Calculated properties

Q: What does DFT-HSE06 give for Rh at an interstitial site (Rhᵢ) in α-aluminum oxide (space group R3̄c) (charge +1, spin 1, about S6 symmetry, nucleus: O with 4 Al at 1.88 to 2.09 Å and 1 Rh at 2.15 Å, 2.15 Å from the atom with the most spin, mean of 6 alike)?
A: The spin-up minus spin-down p occupation in the atom's PAW sphere is 0.064 electrons.

Task: estimate the DFT-HSE06 result for Lu on Hf's site next to Ta on Hf's site in monoclinic HfO2 (space group P21/c) (charge +1, spin 1/2, about C1 symmetry, nucleus: O with 3 Hf at 2.03 to 2.16 Å, 2.74 Å from the atom with the most spin).
Answer: spin-up minus spin-down p occupation in the atom's PAW sphere 0.055 electrons